Simulation summary

Compound & Space group & Theory & Formation energy [eV/atom] \\
\hline
Rb2AuGaF6 & Fm-3m & DFT-PBEsol & -2.22 \\